When H in an interstitial position paired with a N vacancy defect in 2H-aluminum nitride (charge +1, spin 1/2, about C1 symmetry, nucleus: N with 4 Al at 1.85 to 1.90 Å, 1.85 Å from the atom with the most spin, mean of 2 alike) is calculated with HSE06 hybrid DFT (remark: this charge is never the stable one), the nitrogen-14 hyperfine interaction tensor eigenvalue closest to zero is 12.4 MHz, the intermediate-magnitude principal value of the ¹⁴N hyperfine tensor is 12.5 MHz, the ¹⁴N HFC tensor principal value of greatest magnitude is 18.2 MHz and the core-polarization contribution to the ¹⁴N isotropic hyperfine coupling constant is -1.57 MHz. When a vacancy of Si in beta-Si3N4 (space group P63/m) (charge 0, spin 1, about Cs symmetry, nucleus: N with 1 N at 1.50 Å and 2 Si at 1.73 to 1.77 Å, part of the defect, 3.86 Å from the atom with the most spin) is calculated with HSE06 hybrid DFT, the nitrogen-14 hyperfine interaction tensor eigenvalue closest to zero is -0.06 MHz, the intermediate-magnitude principal value of the ¹⁴N hyperfine tensor is -0.24 MHz, the ¹⁴N HFC tensor principal value of greatest magnitude is -0.26 MHz and the core-polarization contribution to the ¹⁴N isotropic hyperfine coupling constant is 0.00 MHz. We ran HSE06 hybrid DFT on interstitial N in 4H-SiC (space group P63mc) (4H polytype, charge 0, spin 1/2, about Cs symmetry, nucleus: N with 1 C at 1.37 Å and 2 Si at 1.69 to 1.71 Å, part of the defect, 1.37 Å from the atom with the most spin) and found that its nitrogen-14 hyperfine interaction tensor eigenvalue closest to zero is -6.46 MHz, its intermediate-magnitude principal value of the ¹⁴N hyperfine tensor is -6.64 MHz, its ¹⁴N HFC tensor principal value of greatest magnitude is 6.79 MHz and its core-polarization contribution to the ¹⁴N isotropic hyperfine coupling constant is -3.48 MHz. When O on N's site next to a vacancy of Si in Si2N2O (space group Cmc21) (charge -2, spin 1/2, about C1 symmetry, nucleus: N with 2 Si at 1.66 Å, with the most spin) is calculated with HSE06 hybrid DFT, the nitrogen-14 hyperfine interaction tensor eigenvalue closest to zero is 6.20 MHz, the intermediate-magnitude principal value of the ¹⁴N hyperfine tensor is 7.64 MHz, the ¹⁴N HFC tensor principal value of greatest magnitude is 105 MHz and the core-polarization contribution to the ¹⁴N isotropic hyperfine coupling constant is -32.4 MHz. We ran HSE06 hybrid DFT on interstitial N in wurtzite gallium nitride (charge 0, spin 1/2, about Cs symmetry, nucleus: N with 1 N at 1.34 Å and 2 Ga at 1.88 to 1.90 Å, part of the defect and with the most spin) and found that its nitrogen-14 hyperfine interaction tensor eigenvalue closest to zero is -5.37 MHz, its intermediate-magnitude principal value of the ¹⁴N hyperfine tensor is -6.76 MHz, its ¹⁴N HFC tensor principal value of greatest magnitude is 90.7 MHz and its core-polarization contribution to the ¹⁴N isotropic hyperfine coupling constant is -32.3 MHz. When O-site N paired with Si-site Ge in low quartz (silica) (charge 0, spin 1/2, about C1 symmetry, nucleus: N with 1 Si at 1.71 Å and 1 Ge at 1.80 Å, part of the defect and with the most spin) is calculated with HSE06 hybrid DFT, the nitrogen-14 hyperfine interaction tensor eigenvalue closest to zero is -15.6 MHz, the intermediate-magnitude principal value of the ¹⁴N hyperfine tensor is -16.2 MHz, the ¹⁴N HFC tensor principal value of greatest magnitude is 106 MHz and the core-polarization contribution to the ¹⁴N isotropic hyperfine coupling constant is -40.3 MHz. When a Zn vacancy defect paired with O-site N in wurtzite zinc oxide (space group P63mc) (charge 0, spin 1/2, about C1 symmetry, nucleus: N with 1 O at 1.37 Å and 2 Zn at 1.99 Å, part of the defect and with the most spin) is calculated with HSE06 hybrid DFT (remark: this charge is never the stable one), the nitrogen-14 hyperfine interaction tensor eigenvalue closest to zero is 3.76 MHz, the intermediate-magnitude principal value of the ¹⁴N hyperfine tensor is 7.04 MHz, the ¹⁴N HFC tensor principal value of greatest magnitude is 114 MHz and the core-polarization contribution to the ¹⁴N isotropic hyperfine coupling constant is -36.6 MHz. We ran HSE06 hybrid DFT on a N vacancy defect in h-boron nitride (space group P63/mmc) (at the measured lattice, charge 0, spin 1/2, about Cs symmetry, nucleus: N with 3 B at 1.43 to 1.46 Å, 3.78 Å from the atom with the most spin, mean of 2 alike) and found that its nitrogen-14 hyperfine interaction tensor eigenvalue closest to zero is 2.32 MHz, its intermediate-magnitude principal value of the ¹⁴N hyperfine tensor is 2.67 MHz, its ¹⁴N HFC tensor principal value of greatest magnitude is 5.03 MHz and its core-polarization contribution to the ¹⁴N isotropic hyperfine coupling constant is -0.29 MHz.